HSE06 gives the (10-10) surface of Ti2NiAl3 (P63/mmc) (4.4 Å film) a density of states N(E) averaged over approximately EF ± 0.2 eV of 0.382 states/eV per atom, a spin polarisation near the Fermi level of -5.68 % and a largest local magnetic moment (spin contribution) of 1.005 Bohr magnetons. PBEsol predicts that the Ru_{Co} defect in cubic Co2FeAl (Fm-3m) (x_Ru = 12.5%) has a density of states N(E) averaged over approximately EF ± 0.4 eV of 0.453 states/eV per atom, a spin polarisation near the Fermi level of -1.49 %, a cell spin magnetic moment of 18.89 Bohr magnetons and a largest local magnetic moment (spin contribution) of 2.763 Bohr magnetons. TM gives the (11-20) facet of rhombohedral MgHf2C (R-3m) (4.9-Å-thick slab) a density of states N(E) averaged over approximately EF ± 0.2 eV of 1.111 states/eV per atom. SevenNet-l3i5 (machine-learned potential) predicts that the (100) facet of tetragonal YFePdSi2 (I-4m2) (9.9-Å-thick slab) has a surface energy of 1.46 J/m^2. HSE06 gives In substituting for Ca in Ca2Nb2O7 (C2/m) (1 in 6) a theoretical maximum bandgap in the neighbourhood of the Fermi energy of 4.907 eV and a theoretical HOMO-LUMO energy gap ΔEHL of 0.000 eV. As measured, undoped Ca2Nb2O7 (phase not stated) has a band gap of 4.3 eV (powder). HISS predicts that a two-dimensional (2D) nanosheet of plumboselite (Pb3SeO5) (Cmc2_1) (2L) has a valence band maximum below the vacuum level of 6.26 eV. PBEsol predicts that the Se_{O} defect (site 2 of 2) in orthorhombic KSrNb2O6 (Cmmm) (substitution level 1/18) has a substitutional energy of 5.61 eV. r2SCAN gives tetragonal Sr2MnRh4Sb3 (P-4m2) (remark: not the ground state) a unit-cell parameter a of 4.392 Å and a c-axis lattice parameter of 11.02 Å. MS-PBEl gives the As_{P} defect (site 4 of 4) in triclinic RuSi4P4 (P1) (substitution level 1/24) (remark: doubtful: it includes the strain energy of another functional's geometry) a substitutional energy of 0.55 eV. LAK gives the Li_{Ge} defect (3-fold site) in a sheet of ordered GeSe0.5Te0.5 (x_Li = 25%) (remark: doubtful) a vacuum work function of 4.67 eV. HSE06 predicts that the neutral Vac_{Sc} defect (site 2 of 2) in hexagonal LaYSc6 (P-6m2) (24 atoms/cell) has a density of states N(E) averaged over approximately EF ± 0.4 eV of 1.187 states/eV per atom. HSE06 gives Zn substituting for Ni in Zr4NiGa (I422) (1 in 4) (remark: doubtful: it includes the strain energy of another functional's geometry) a substitutional energy of 0.28 eV.